DFT results

crystal	case	method	remark	transition-state energy relative to the gas-phase reactant [eV]
CH3CH2OH* → CH2CH2OH* + H* on Ru(0001) precovered with 0.6 cymene nm⁻²	1.59 nm² cell, cymene: p-cymene	optB88-vdW//rev-vdW-DF2	the same calculation in rev-vdW-DF2 missed its lab check on clean surfaces' barriers; any barrier to entering the layer is left out	-0.04
Mo((CH3)3CN)2(N(CH3)2)2* → Mo((CH3)3CN)(N(CH3)2)2* + (CH3)3CN* step on Mo(110) with a preadsorbed CO layer of 4.6 nm⁻²	1.75 nm² cell	RPBE//rev-vdW-DF2	any barrier to entering the layer is left out	0.54
reaction Rh(C2H4)2(Cp)* → Rh(C2H4)(Cp)* + C2H4* on Rh(211) precovered with 7.9 NH per nm²	1.78 nm² cell	RPBE//rev-vdW-DF2	the layer rearranges into a higher form than its reference, and a lower one may exist; any barrier to entering the layer is left out	3.00
reaction Ir(EtCp)(chd)* → Ir(chd)* + (EtCp)* on Ir(211) precovered with 7.7 NH per nm²	1.82 nm² cell, chd: 1,3-cyclohexadiene	r2SCAN+rVV10//rev-vdW-DF2	the same calculation in rev-vdW-DF2 missed its lab check on clean surfaces' barriers	-2.27